{"formula": "clean (110) surface of molybdenum", "case": "tetrakis(dimethylamido)hafnium adsorbed on a full inhibitor layer of bis(dimethylamino)dimethylsilane (bound by SiMe2(NMe2)2 → SiC6H17N2* + ½ H2; 2.0 per nm²), at a gas pressure of 10 Pa, in a 1.54 nm² simulation cell", "xc": "transition-state theory on optB88-vdW//r2SCAN+rVV10", "remark": "not checked against measurements; with estimated vibrations", "log10 of the equilibrium fractional coverage by the intact molecule, ignoring reactions (250 °C)": -7.8}
{"formula": "beta-silicon nitride", "sg": "P63/m", "case": "point defect O_N, lowest-energy configuration for each charge state", "xc": "HSE06", "remark": "a doubtful state; not checked against measurements", "change in formation energy at a hydrostatic volume change of -1.5% (charge -1, Fermi level at the valence band top) [meV]": 36, "change in formation energy at a hydrostatic volume change of +1.5% (charge -1, Fermi level at the valence band top) [meV]": -50, "change in formation energy at -2% biaxial strain in the (001) plane (charge -1, Fermi level at the valence band top) [meV]": 163, "change in formation energy at +2% biaxial strain in the (001) plane (charge -1, Fermi level at the valence band top) [meV]": -299, "change in formation energy at -1% strain under uniaxial stress along [100] in the most favourable orientation (charge -1, Fermi level at the valence band top) [meV]": -35, "change in formation energy at +1% strain under uniaxial stress along [100] in the most favourable orientation (charge -1, Fermi level at the valence band top) [meV]": -70}